Crystal & Theory & Remark & Thermodynamic threshold energy at 0 K [eV] \\
\hline
gas-phase dissociative electron attachment e⁻ + CrCp(CO)(NO) → CrCp(CO) + NO⁻ & PBE0-D3(BJ)//ωB97X-D3(BJ) & not checked against measurements & 1.76 \\